Calculated properties

formula  case  theory  remark  ⁶⁷Zn quadrupolar coupling constant C_Q [MHz]
a-InGaZnO$_{4}$ cooled at a rate of 270 × 10¹² K/s  Zn atom (bonded to 5 O; 3.46 Å from the defect) at an O vacancy holding one H (charge +1; as H on metal; the missing O was bonded to 2 In and 2 Zn; nearest metals Zn at 2.0 Å, Zn at 2.0 Å, In at 2.1 Å, Zn at 3.2 Å and Ga at 3.3 Å)  HSE06 on r²SCAN geometries  such values missed their lab check; a learned potential made the glass; includes a lasting rearrangement of the glass  -16.5